First-principles data

Formula, Space group, Theory, Result
ordered In0.25Al0.75As, P-43m, PET-OMAD-S (machine-learned potential), isotropic shear modulus μ (Hill approximation) 31.84 GPa; isotropic Young's modulus in the Voigt–Reuss–Hill (VRH) scheme 81.77 GPa; stiffness matrix element C11 90.80 GPa; stiffness matrix element C12 49.36 GPa; stiffness matrix element C44 42.46 GPa; isotropic Poisson ratio (VRH) 0.284
Ca2Bi, I4/mmm, DFT (PBEsol), isotropic shear modulus μ (Hill approximation) 24.51 GPa; isotropic Young's modulus in the Voigt–Reuss–Hill (VRH) scheme 59.32 GPa; stiffness matrix element C11 60.46 GPa; stiffness matrix element C12 17.63 GPa; stiffness matrix element C13 16.86 GPa; stiffness matrix element C33 87.06 GPa